Computed values

crystal, space group, case, method, remark, result
orthorhombic InGa₂P₃(110) surface, Cmc2₁, 11.6 Å thin film, DFT-PBEsol, -, ionization potential (IP) 5.36 eV
FeB-type titanium monosilicide, Pnma, "substitutional Bi impurity at the Si site (Bi_{Si}), 1 of 16 replaced", RPBE, doubtful: it includes the strain energy of another functional's geometry, energy of substitution 3.50 eV